DFT results

Pt8PdAl2 (C2/m) was studied in HSE06, where its density of electronic states g(E) within roughly 0.4 eV on either side of the Fermi level equals 0.504 states/eV per atom. A neutral B interstitial (B_i) in Co6BSi2 (P-62m) (27-site supercell) was studied in r2SCAN+rVV10, where its density of electronic states g(E) within roughly 0.4 eV on either side of the Fermi level equals 0.694 states/eV per atom, its spin polarisation in the vicinity of the Fermi level equals -60.62 %, its net spin magnetic moment per cell equals 18.03 μB and its largest local magnetic moment (spin contribution) equals 1.252 μB. Cu3AsS4 (P-43m) was studied in LDA, where its density of electronic states g(E) within roughly 0.4 eV on either side of the Fermi level equals 0.379 states/eV per atom. Within r2SCAN+SOC, the neutral Ga vacancy (V_Ga) in Au5AgGa2 (I4/mcm) (32-site supercell) is found to have a density of electronic states g(E) within roughly 0.4 eV on either side of the Fermi level of 0.259 states/eV per atom.